DFT results

Formula  Space group  Case  Theory  Remark  Result
TiC  Fm-3m  Ir migration by the vacancy mechanism, on Ti's site, paired with a vacancy of Ti  optB86b-vdW on r2SCAN geometries  not checked against measurements  vacancy–solute binding energy, positive for attraction 0.87 eV
CoCl2(10-14) with an extra CoCl2 formula unit  -  reaction Co* + Cl* + C2H6(g) → Co(C2H5)* + HCl(g) at the added Co atom (originally bonded to 4 Cl), 1.49 nm² cell  RPBE//r2SCAN+rVV10  not checked against measurements; another spin state is close in energy; its electronic state is in doubt  ligand-uptake reaction energy 1.39 eV
reaction Cu(cyclo[CCH2CH2CHCHCH2CH2CH])(hfac)* → Cu(hfac)* + cyclo[CCH2CH2CHCHCH2CH2CH]* on Al/Cu-terminated θ-CuAl2(101)  -  hfac: hexafluoroacetylacetonate  optB88-vdW//rev-vdW-DF2  this method puts whole depositions too far uphill  surface reaction energy ΔE, each adsorbate in its own cell -0.47 eV
the aqueous oxidation of the Si-Sb bond of SiH2(OH)-SbH2 (a cluster model of antimony-doped silicon) by ClO⁻  -  3 further explicit waters, etchant at 1 mol/L, one-step oxidation  PBE0-D3(BJ)/SMD//B3LYP-D4  this method missed its lab check; the change with temperature is unreliable; only the oxidant's O transfer was searched, and its Cl transfer may be much faster  decadic logarithm of the Eyring–Polanyi rate per bond in s⁻¹ at 80 °C with etchant at 1 mol dm⁻³ 5.0
[Cd(C4H5O6)(H2O)6]⁺(aq)  -  capped trigonal prismatic, singlet, ligand bound by 1 carboxyl O, protonated at alcohol O ×2 and carboxyl O; ligand, in any protonation state: L-tartrate  B3LYP-D4/C-PCM with 12 explicit outer waters  -  mean Cd–O_carboxyl distance 2.397 angstrom; mean Cd–O(H2O) bond length 2.410 angstrom; number of hydrogen bonds donated to outer-sphere water molecules 11; number of solute–outer water hydrogen bonds with the solute as acceptor 5
dissociation of adsorbed WCl5 into WCl4* and Cl* on Si-terminated WSi2(112) (tetragonal phase) bearing 4.8 CH3 per nm²  -  1.24 nm² cell  rev-vdW-DF2  this method missed its lab check on clean surfaces' barriers; the surface itself rearranges; the layer rearranges into a higher form than its reference, and a lower one may exist; getting through the layer probably has a higher barrier; it binds differently on the clean surface  change in transition-state energy from the clean surface, with both energies relative to the gas 2.97 eV
amorphous gallium zinc oxide with an atomic Ga:Zn ratio of 5:1  -  O atom (neighbours Ga at 1.88 Å (which has 4 O), Ga at 1.90 Å (5 O), Ga at 1.91 Å (4 O); 2.16 Å from the defect) at an O vacancy (charge +2; the missing O was bonded to 2 Ga and 1 Zn; nearest metals Ga at 2.1 Å, Ga at 2.5 Å, Zn at 2.6 Å, Ga at 2.9 Å and Ga at 3.3 Å), 1 eV broadening, energy scale calibrated to ZnO's measured peak  r2SCAN with a full core hole  not checked against measurements; a learned potential made the glass; includes a lasting rearrangement of the glass  peak absorption cross section at the oxygen K edge (1st peak out of 2) 1.47 Mb; O K-edge XANES peak height (absolute cross section, 2nd of 2 peaks) 0.95 Mb
otherwise clean GaN(10-10)  -  reaction H2O(g) + H* → OH* + H2(g) (exchange with a surface group; the molecule's H atom bonds to the surface group's H atom, and the rest of the molecule stays on the surface) at a surface Ga atom, 1.32 nm² cell  rev-vdW-DF2//r2SCAN+rVV10  not checked against measurements  reaction energy ΔE, separated reactants → separated products -0.52 eV
amorphous 2:1:3 indium-gallium-zinc oxide  -  metal with a share of the trapped electrons at an O vacancy (charge 0)  LAK ΔSCF on r2SCAN geometries  not checked against measurements; a learned potential made the glass; some sites may ionize in a larger cell; some sites include a lasting rearrangement of the glass  site-averaged In 3d CLS in 5-fold oxygen coordination (5 sites, site BE minus mean In BE in the defect-free film) -0.56 eV; mean Zn 2p core-level binding-energy shift over 7 Zn sites (relative to the Zn mean in the defect-free film) 0.07 eV; minimum Zn 2p core-level binding-energy shift over 7 Zn sites (relative to the Zn mean in the defect-free film) -0.19 eV; Zn 2p binding energy minus its mean over Zn atoms in the defect-free film, highest of 7 sites where the atom in question is Zn 0.58 eV; Zn 2p binding energy shift scatter (1σ, 7 sites where the selected atom is Zn) 0.24 eV
Sb_W substitutional defect in amorphous W4N  -  mean over sites  RPBE on r2SCAN geometries  not checked against measurements; a learned potential made the glass  E_sub with μ_Sb and μ_W set to the bulk elements 1.26 eV
elementary step *SiH3N(C(CH3)(NCH(CH3)2))(CH(CH3)2) → *SiH2N(C(CH3)(NCH(CH3)2))(CH(CH3)2) + *H on the Ni/Si termination of NiSi(111)  -  -  r2SCAN+rVV10//rev-vdW-DF2  the same calculation in rev-vdW-DF2 missed its lab check; a lower, chelated state may have been missed  intrinsic activation energy of the surface step, from the adsorbed reactant 0.19 eV
ZnSe  -  Rh at the Zn position  HSE06  -  zero-phonon energy for hole capture at a centre of charge -1 1.85 eV; relaxation energy for hole capture in charge state -1 0.40 eV; average vibrational quantum for hole capture by a center of charge -1 17 meV; HR factor S, lower limit (h⁺ capture, charge state -1) 23.0; classical barrier ΔEb for non-radiative hole capture in the -1 charge state 1.33 eV; luminescence peak if a centre of charge -1 captures a hole radiatively 1.46 eV